formula  case  method  remark  result
gaseous WOCl4(NCMe)  name: (acetonitrile)tetrachlorooxotungsten  r²SCAN-D4//ωB97X-D3(BJ)  not checked against measurements; the ion may have a lower form  adiabatic EA (anion relaxes to weakly associated fragments) 3.12 eV
gaseous SiF3(hmds)  name: (bis(trimethylsilyl)amino)trifluorosilane  PBE0-D3(BJ)//ωB97X-D3(BJ)  not checked against measurements; the ion is at best metastable; a dipole-bound anion wouldn't show in this basis  electron affinity (adiabatic) -0.70 eV
gaseous Hf(NiPr2)(OMe)3  name: (diisopropylamido)trimethoxohafnium  ωB97M-V//ωB97X-D3(BJ)  not checked against measurements; the ion is at best metastable  electron affinity (adiabatic) -0.74 eV; first VDE of the corresponding monoanion 0.37 eV
gaseous Ta(O)H  name: hydridooxotantalum  CCSD(T)//ωB97X-D3(BJ)  not checked against measurements; a ground state's spin is unsure; spin-contaminated; lacks much of the ion's spin-orbit lowering  electron affinity (adiabatic) 1.49 eV
gaseous AlMe2(iPr-amd)  name: (N,N'-diisopropylacetamidinato)dimethylaluminium  PBE0-D3(BJ)//ωB97X-D3(BJ)  not checked against measurements; the ion is at best metastable; a dipole-bound anion wouldn't show in this basis  electron affinity (adiabatic) -0.59 eV
gaseous CoH(iPr-amd)  name: (N,N'-diisopropylacetamidinato)hydridocobalt  r²SCAN-D4//ωB97X-D3(BJ)  not checked against measurements  electron affinity (adiabatic) 0.82 eV; first VDE of the corresponding monoanion 1.21 eV
gaseous PtCpMe2  name: (cyclopentadienyl)dimethylplatinum  ωB97M-V//ωB97X-D3(BJ)  not checked against measurements  electron affinity (adiabatic) 1.61 eV
gaseous N2H  name: diazenyl radical  CCSD(T)//ωB97X-D3(BJ)  not checked against measurements; the neutral has a lower form; this method's vertical and adiabatic electronic energies are in an impossible order, so at least one is poor  adiabatic EA (anion relaxes to weakly associated fragments) 1.17 eV